Simulation summary

a-Al2O3 with chemisorbed Ru(EtCp) (OH: 7.2 nm⁻², bound through O, formed from Ru(EtCp)2 + O-H* with EtCpH released), reaction Ru(EtCp)* + H2 → RuH(EtCp)* + H* (with that H on an atom that held the fragment), supercell area 1.11 nm², p_gas = 10 Pa
functional: transition-state theory on HSE06-D3(BJ)//r2SCAN+rVV10
remark: not checked against measurements; one patch of a glass that a learned potential made; the slab has a lower form
log10(k_rev/s⁻¹) at 250 °C: 7.5

amorphous HfO2 with a surface OH density of 6.7 nm⁻², N atom (in C6H18HfN3; bonded to 2 C and Hf, and to Hf of the surface) of the adsorbed product of the step O-H* + Hf(NMe2)4 → O-Hf(NMe2)3* + HNMe2, at a coverage of 0.84/nm²
functional: r2SCAN+rVV10
remark: one small patch, and a learned potential made the glass; the product may have lower forms
length of the shortest nitrogen–carbon bond: 1.46 Å
N-C bond length (max): 1.47 Å
N-Hf bond distance: 2.25 Å
interatomic distance of the N-Hf bond (adsorbate to substrate): 2.29 Å
Δz above the uppermost heavy atom of the adsorbate-free surface: -0.8 Å